DFT results

Formula & System & Method & Remark & Result \\
\hline
splitting of adsorbed MoOI into adsorbed MoI and one oxygen adatom on the silicon-terminated (10$\bar{1}$1) plane of hexagonal MoSi$_{2}$ & - & harmonic transition-state theory on r²SCAN+rVV10//rev-vdW-DF2 & the same calculation in rev-vdW-DF2 missed its lab check on barriers & log10 k$_{fwd}$ (s⁻¹) at 200 °C 8.8; log10 k$_{fwd}$ (s⁻¹) at 300 °C 9.5; log10 k$_{fwd}$ (s⁻¹) at 400 °C 10.0; base-10 logarithm of the per-site reverse rate constant in s⁻¹ at 300 °C and unit coverages 8.7 \\
zinc-blende aluminum phosphide & P-site N, neutral & HSE06 (partly with r²SCAN force constants) + T-matrix and Boltzmann transport & the same calculation in r2SCAN missed its lab check & 300 K lattice thermal conductivity at a defect density of 1E17 cm-3 105 W/(m K); lattice thermal conductivity κ$_{L}$ (300 K, 1e18 defects/cm³) 105 W/(m K); lattice thermal conductivity (LTC) with 1 × 10^19 defects/cm^3 at T = 300 K 98.7 W/(m K); lattice thermal conductivity (LTC) with 1 × 10^20 defects/cm^3 at T = 300 K 72.6 W/(m K); lattice thermal conductivity κ$_{L}$ (300 K, 1e21 defects/cm³) 36.4 W/(m K) \\
reaction Ru(acac)3(g) + Al(CH3)3(g) + 1/2 H2(g) → RuAl(s) + Hacac(g) + 1/2 CH3CHCHC(CH3)O(g) + 3/2 CH3CCC(CH3)O(g) + 3/2 HCHO(g) + 3/2 CH4(g) + 1/2 H2O(g) & Hacac: acetylacetone (enol), acac: acetylacetonate & ωB97M-V with measured sublimation enthalpies and rev-vdW-DF2's formation energy of the solid & this method missed its lab check & 298 K reaction enthalpy 1.98 eV \\
free-standing Hf$_{0.5}$Zr$_{0.5}$O$_{2}$ slab (parent phase: tetragonal P42/nmc, orientation: (100), cation layers: 8) & indexed on a 3.6 × 3.6 × 5.2 Å cell, Hf and Zr in alternate planes, with 2 H2O taken up on each face per 37 Å² cell & r²SCAN+rVV10 & the same calculation in HSE06 missed its lab check; sensitive to the arrangement of H; the k-mesh can miss a band edge & mean bulk-based ionization potential (IP) of the top and bottom surfaces 5.61 eV \\
vapor-phase ligand metathesis of TiBr$_{4}$ with SiCl$_{4}$ giving TiBr$_{3}$Cl and SiBrCl$_{3}$ & - & ωB97M-V//ωB97X-D3(BJ) & - & κ$_{Eckart}$ (highest TS, 100 °C) 1; κ$_{Eckart}$ (highest TS, 200 °C) 1; κ$_{Eckart}$ (highest TS, 300 °C) 1; κ$_{Eckart}$ (highest TS, 400 °C) 1 \\
gaseous CH2FCF2 & name: 1,1,2-trifluoroethyl radical & binary-encounter-Bethe (BEB) theory on Hartree-Fock orbitals with an ωB97M-V threshold & not checked against measurements & Maxwellian EII rate coefficient at kT_e = 2 eV 5.1e-17 m³/s; Maxwellian EII rate coefficient at kT_e = 3 eV 4.4e-16 m³/s; Maxwellian EII rate coefficient at kT_e = 5 eV 3.6e-15 m³/s; Maxwellian EII rate coefficient at kT_e = 10 eV 2.7e-14 m³/s \\
wurtzite-type AlN with beryllium substituted on 4.17% and zirconium on 4.17% of the cation sites & stress-free, one quasi-random Al44Be2Zr2N48 cell, single domain & DFT-r2SCAN & not checked against measurements & piezoelectric coefficient e$_{33}$ 1.61 C m⁻²; piezoelectric coefficient e$_{31}$ -0.57 C m⁻²; piezoelectric coefficient e$_{15}$ -0.28 C m⁻²; effective piezoelectric stress coefficient e$_{31}$,f of a clamped film -1.08 C m⁻² \\
amorphous ZrO2 & one He atom, at one cell's bottleneck, in a ring of 4 Zr and 4 O atoms, centred 1.55 Å from the nearest atom of the undisturbed glass, closest contact He to O 2.03 Å & r²SCAN+rVV10 & not checked against measurements; a learned potential made the glass; bonds of the glass change & overall permeation barrier along the optimal minimum-energy path (MEP) through the glass, referenced to the isolated gas species 1.77 eV; bottleneck energy of the easiest diffusion path through the glass, relative to the most stable site 1.44 eV; ZPVE contribution to the permeation energy barrier 0.07 eV \\
gaseous [(LiF)2]⁺ & doublet, cation of: lithium fluoride dimer & ωB97X-D3(BJ) & - & zero-point vibrational energy 0.144 eV \\
an isolated pair of neutral Cd and Pt atoms & lowest electronic state found, relative to the separate atoms & scalar-relativistic Hartree-Fock & not checked against measurements & energy relative to the separated atoms at R = 0.9 Å 467.2 eV; energy relative to the separated atoms at R = 1 Å 296.9 eV \\
bare m-HfO$_{2}$($\bar{1}$11) with adsorbed ZrCl$_{4}$ & coverage 0.76 per nm², intact & HSE06-D3//r²SCAN+rVV10 & not checked against measurements; partly dissociated, with a bond stretched by over 18% & adsorption energy E$_{ads}$ (negative = exothermic) -3.76 eV \\
Ge-Te hydrolysis step in acidic wet etching of GeTe (modeled by the GeH$_{2}$(OH)-TeGeH$_{3}$ cluster) with aqueous H$_{3}$O⁺ & 3 further explicit waters, etchant at 1 mol/L, an alternative to the lowest path found, associative path & ωB97M-V/SMD//B3LYP-D4 & this method missed its lab check; probably too high, as the hydronium must stay beside the bond & free energy of activation ΔG$_{act}$ (25 °C, max. rise from reactants or any prior minimum) 106.5 kJ/mol \\
reaction Al(CH3)(Cp)* → Al(CH3)* + (Cp)* on Al-terminated γ-TiAl(110) & - & harmonic transition-state theory on rev-vdW-DF2 & this method missed its lab check on barriers & log10 k$_{fwd}$ (s⁻¹) at 200 °C 9.9; log10 k$_{fwd}$ (s⁻¹) at 300 °C 10.5; log10 k$_{fwd}$ (s⁻¹) at 400 °C 10.8; base-10 logarithm of the per-site reverse rate constant in s⁻¹ at 300 °C and unit coverages 7.2 \\
single Rh atom on free-standing monolayer 1H-TaS$_{2}$ with one S of the top layer substituted by O & - & r²SCAN+rVV10 on rev-vdW-DF2 geometries & this method missed its lab check; noisy, as this method makes the sheet falsely magnetic & adsorption energy at the most stable site, relative to the isolated atom (positive = bound) 5.14 eV; E$_{TS}$ (through-sheet penetration, free atom = 0) -1.68 eV; most favorable site energy, adatom on the perfect sheet as reference -1.17 eV; relative energy of the pass-through transition state (zero: adatom on pristine sheet) 2.29 eV \\
reaction Al(Me-amd)I* → AlI* + Me-amd* on Al-terminated θ-CuAl2(001) & Me-amd: N,N'-dimethylacetamidinate & RPBE//rev-vdW-DF2 & - & activation barrier relative to the adsorbed reactant 0.24 eV \\
HfO$_{2}$:Al (Pca2₁, 6.25% cation-site substitution, 1.56% of O sites vacant for charge balance) & (111) film at -2% biaxial strain, one quasi-random Hf30Al2O63 cell, uniform polarization reversal with oxygen crossing the cation planes, through Pbcm & r²SCAN+rVV10 & this method missed its lab check; the polar phase is strongly distorted; real films switch at far lower fields & intrinsic switching field from the maximum slope of the energy path, forward 18.7 MV/cm; homogeneous-switching coercive field from the path's steepest slope, backward 14.5 MV/cm \\